DFT results

| Formula | Symmetry | Case | Method | Remark | Result |
|---|---|---|---|---|---|
| Ru(10-15) bearing an EtCp adlayer | - | simulation cell of 1.69 nm² in the surface plane | r2SCAN+rVV10//rev-vdW-DF2 | not checked against measurements; a forced packing, past saturation | average formation energy per adsorbate at a coverage of 4.7 nm⁻², relative to gas-phase CH4 and H2 6.76 eV |
| Sc-substituted wurtzite AlN (8.33% cation-site substitution) | - | (0001) film, ε_xx = ε_yy = -1%, single SQS cell (Al44Sc4N48) | PBEsol | not checked against measurements | clamped static relative permittivity perpendicular to the c axis 8.56; ε_∥(0) for E ∥ c at fixed strain 10.35 |
| gas-phase oxidative addition MoCp2 + H2 → MoH2Cp2 | - | - | PW6B95-D3(BJ)//ωB97X-D3(BJ) | the same calculation in ωB97M-V missed its lab check on transition metals' reaction enthalpies | ΔH_r(T = 298 K) -112.7 kJ/mol |
| gaseous InMe | - | name: methylindium | B2GP-PLYP-D3(BJ)//ωB97X-D3(BJ) | not checked against measurements; more diffuse functions might bind the anion more | adiabatic electron affinity EA_ad 0.11 eV; vertical electron detachment energy of the anion 0.09 eV |
| B2 NiAl | Pm-3m | Sn on Ni's site | PBEsol | not checked against measurements | diagonal component of the isotropic elastic dipole tensor, P_11 = P_22 = P_33 (positive for lattice expansion) 16.0 eV |
| amorphous In-Zn mixed oxide with a molar In-to-Zn ratio of 1:2 | - | O atom (bonded to 1 In and 2 Zn; 2.62 Å from the defect) at interstitial H (charge -1; as H on metal; nearest metals Zn at 1.6 Å, In at 1.9 Å, Zn at 2.7 Å, Zn at 2.8 Å and Zn at 2.8 Å) | HSE06 on r2SCAN geometries | such values missed their lab check; a learned potential made the glass; the structure isn't a minimum in HSE06; usually not the lowest form at this charge; the sign means little, as η is near 1 | ¹⁷O C_Q 4.21 MHz |
| gaseous APTES⁺ | - | doublet, cation of: (3-aminopropyl)triethoxysilane | ωB97X-D3(BJ) | - | distance between bonded carbon and silicon atoms 1.864 Å; length of the shortest Si-O bond 1.611 Å; longest Si–O bond length 1.661 Å; length of the shortest C-O bond 1.436 Å; longest C–O bond length 1.446 Å |
| monoclinic arsenic tritelluride | - | Zr substitutional on As, at the 4i position with 6 Te nearest neighbours at 2.87 Å on average | HSE06 | - | nearest-neighbour Zr–Te distance, charge state +1 2.82 Å; off-center displacement of Zr (charge state +1) 0.27 Å; nearest-neighbour Zr–As distance, charge state -3 2.67 Å; off-center displacement of Zr (charge state -3) 0.59 Å |
| aqueous cleavage of the Si-O bond of Si(CH3)-O at a corner of the cage Si4O6, whose other corners bear H (a cluster model of a low-k organosilicate) by water (helped by H3PO4) | - | 3 additional explicit water molecules, 1 M etchant, direct pathway without adduct formation | PBE0-D3(BJ)/SMD//B3LYP-D4 | this method missed its lab check | maximum Gibbs energy rise from the reactants or any minimum to a later transition state at 25 °C 73.2 kJ/mol; log10 of the Eyring rate constant per bond (s⁻¹) at 25 °C and 1 M etchant 0.0 |
| silicon (Si) | - | substitutional B complexed with O in an interstitial position, charge -1, C1 but nearly Cs symmetry, local vibrational mode: the highest of 5, an asymmetric Si-O-Si stretch | r²SCAN | - | harmonic vibrational frequency 1152 cm^-1; harmonic frequency calculated in the 64-atom host supercell with one k-point 1159 cm^-1; harmonic vibrational frequency with ¹⁸O substituted for ¹⁶O at the defect O atom 1099 cm^-1 |
| an O vacancy near the interface of HfO2/SiO2 on Si0.75Ge0.25(001) strained to Si | - | 0.3 Å into the Si0.75Ge0.25 from interface 1, the upper (001) face of Si0.75Ge0.25 against SiO2, total charge 0, reaction: Si-Si + NH3 → Si-NH2 + H-Si | r2SCAN+rVV10 | one path at one site in one model; not checked against measurements | initial-state energy, E_IS, with the lone neutral site and NH3 in the gas phase as the energy zero -2.12 eV; energy at the top of the minimum-energy path relative to the unreacted neutral site and isolated NH3 1.64 eV; energy of the final state with respect to the neutral site plus free NH3 0.30 eV |
| alpha-quartz silica | No. 154 | Al substitutional on Si complexed with a Ga substitutional on Si, charge -1, C1 symmetry, atom: the defect's Al, with 4 O as neighbours | r²SCAN | - | largest principal self-force constant with all other atoms frozen 37.8 eV/Å²; on-site force constant along the intermediate principal axis (all other atoms fixed) 32.0 eV/Å²; on-site IFC (softest axis, other atoms fixed) 18.2 eV/Å² |
| C | Fd-3m | Hf on C's site, neutral, 1e20 defects/cm³ | HSE06 (partly with r2SCAN force constants) + T-matrix and Boltzmann transport | the same calculation in r2SCAN missed its lab check; from a small supercell, whose images affect the defect strongly | κ_L (300 K, defect mass perturbation only) 526 W/mK; LTC at 300 K with the defect modelled solely by changes in interatomic force constants 826 W/mK |
| InGaZnO4 with an amorphous structure | - | O atom (bonded to 1 In, 1 Ga and 1 Zn; 3.04 Å from the defect) at an O vacancy (charge 0; the missing O was bonded to 1 In, 1 Ga and 1 Zn; nearest metals Ga at 1.8 Å, In at 2.1 Å, Zn at 2.4 Å, Ga at 2.8 Å and Ga at 3.2 Å) | HSE06 on r2SCAN geometries | such values missed their lab check; a learned potential made the glass; it may ionize in a larger cell | ¹⁷O C_Q 5.99 MHz |
| substitutional Pt at the Co site 0.1 Å below the Co/Si-terminated CoSi(100) surface | - | - | r2SCAN+rVV10 on rescaled rev-vdW-DF2 geometries | the same calculation in rev-vdW-DF2 missed its lab check on pure metals; the slab may have a lower magnetic state; the clean slab may be magnetic | ΔE for host + Pt(s) → host with Pt replacing one Co + Co(s, ferromagnetic) -0.95 eV |
| perovskite modification of SrZrO3 | - | (001) epilayer, 0% equibiaxial strain, Pnma, pseudocubic axes chosen so that a ≤ b | PBEsol | the same calculation in PBEsol on the r2SCAN+rVV10 structure missed its lab check | ε_∞,aa 4.68; bb component of the electronic dielectric tensor 4.65; clamped-ion dielectric constant in the c direction 4.68 |
| S substituting for Cu at the coincidence interface of Al-terminated θ-CuAl2(001) with Ti(0001) | - | areal solute density 1/1.08 nm⁻², commensurate 3:15 surface cells, θ = 15°, ε(Ti) = 0.1%, -3.6% | r²SCAN | this method missed its lab check; an idealized interface, with no sites tried inside the Ti; the partner has distorted; the host has moments that may be an artifact; the interface was relaxed in a higher electronic state; the conductor would break within itself first | Rice-Wang change in work of separation per solute atom, solute on the CuAl2 fracture surface (negative if embrittling) -0.06 eV; solute effect on work of separation, ΔW_sep per unit area, solute on the CuAl2 cleavage surface -0.01 J/m2 |
| reaction Cu(acac)2* → Cu(CH3C(O)CHC(CH2)O)(acac)* + H* on Al-terminated θ-CuAl2(001) precovered with 3.8 CH3 per nm² | - | 1.83 nm² cell, acac: acetylacetonate | harmonic transition-state theory on optB88-vdW//rev-vdW-DF2 | the same calculation in rev-vdW-DF2 missed its lab check on clean surfaces' barriers; the surface itself rearranges; the search may have missed a lower arrangement of the layer; may be too fast, as any rise to the separated fragments isn't counted | common logarithm of the reaction probability per surface collision from the gas phase at 300 °C, layer blocking not included 0.0 |
| initially bare α-Al2O3(0001), after adsorbing 2.9 HF per nm² | - | removal of one surface atom as H2O(g), 1.37 nm² cell | r2SCAN+rVV10 | not checked against measurements; an upper bound | energy cost of removal at the easiest site found, with any ligands abstracted from the surface 2.77 eV |
| the reaction cyclo[C(CHCH)CCCHCHCH]* → cyclo[C(CHC)CCCHCHCH]* + H* on Mo(321) | - | - | harmonic transition-state theory on rev-vdW-DF2 | this method missed its lab check on barriers | log10 of the forward rate constant in s⁻¹ at 200 °C 9.8; log10 of the forward rate constant in s⁻¹ at 300 °C 10.4; log10 of the forward rate constant in s⁻¹ at 400 °C 10.9; base-10 logarithm of the per-site reverse rate constant in s⁻¹ at 300 °C and unit coverages 5.2 |
| dissociative ionization of gaseous TiOBr into TiO + Br⁺ + 2 e⁻ by electron impact | - | - | CCSD(T)//ωB97X-D3(BJ) | not checked against measurements; some of this molecule's thresholds have a large triples correction | thermodynamic threshold (T = 0 K) 15.69 eV |
| O vacancy with added Cl near the amorphous SiO2/amorphous InGaZnO4 interface | - | distance from interface 1 into the amorphous InGaZnO4: 3.3 Å | HSE06 | one site in one model; includes a wider rearrangement of the stack; not checked against measurements | E_b(Cl) at constant q = +1 (vs. free Cl atom, E_b > 0 means bound) 2.45 eV |
| reaction of TiI4 with HCl to form TiClI3 and HI in the gas phase | - | - | ωB97M-V//ωB97X-D3(BJ) | - | Eckart-barrier tunneling enhancement factor at the highest saddle point at 100 °C 1.3; Eckart-barrier tunneling enhancement factor at the highest saddle point at 200 °C 1.2; Eckart-barrier tunneling enhancement factor at the highest saddle point at 300 °C 1.1; Eckart-barrier tunneling enhancement factor at the highest saddle point at 400 °C 1.1 |
| trigonal tellurium | - | Ru in an interstitial position | HSE06 | - | nearest-neighbour Ru–Te distance, charge state +2 2.54 Å; nearest-neighbour Ru–Te distance, charge state +1 2.54 Å; nearest-neighbour Ru–Te distance, charge state 0 2.56 Å; nearest-neighbour Ru–Te distance, charge state -1 2.49 Å |